NaGeAs (R3m) by optB88-vdW -> formation enthalpy -0.3 eV atom⁻¹
ordered GaP0.25As0.25Sb0.5 (Pmm2, orthorhombic) by rSCAN (remark: doubtful: it includes the strain energy of another functional's geometry) -> formation enthalpy -0.3 eV atom⁻¹
Pt4Zn (I4/m, tetragonal) by MS-PBEl -> formation enthalpy -0.2 eV atom⁻¹
InGa3Sb3As (P3m1) by DFT-r2SCAN -> formation enthalpy -0.2 eV atom⁻¹
K3Cu3P2 (R-3m, rhombohedral) by GAM (remark: doubtful: it includes the strain energy of another functional's geometry) -> formation enthalpy -0.2 eV atom⁻¹
WNbC2 (Pmm2) by DFT-r2SCAN -> formation enthalpy -0.2 eV atom⁻¹
HfRuAl2 (F-43m, cubic) by vdW-DF-cx (remark: doubtful: it includes the strain energy of another functional's geometry) -> formation enthalpy -0.5 eV atom⁻¹
Ti3FeAl4 (P4/mmm, tetragonal) by PET-OMat-S (machine-learned potential) -> formation enthalpy -0.4 eV atom⁻¹
La2PdIrIn4 (Amm2, orthorhombic) by SCAN (remark: doubtful: it includes the strain energy of another functional's geometry) -> formation enthalpy -0.8 eV atom⁻¹
CrGaNbVO8 (Cm) by TPSS (remark: doubtful: it includes the strain energy of another functional's geometry) -> formation enthalpy -2.1 eV atom⁻¹
Pd4S (P-421c) by mBEEF -> formation enthalpy -0.2 eV atom⁻¹; vs experiment: formation enthalpy = -16.5 kcal/mol (298 K)
AgCuHgSnSe4 (I-4, tetragonal) by DFT (LDA) (remark: doubtful: it includes the strain energy of another functional's geometry) -> formation enthalpy -0.2 eV atom⁻¹